Simulation summary

HSE06 run on rhombohedral LaNiCuGa(11-20) surface in R3m, thickness t = 4.2 Å finished: calculated band gap = 0.00 eV
HSE06 run on durangite (NaAlAsO4F) finished: calculated band gap = 5.91 eV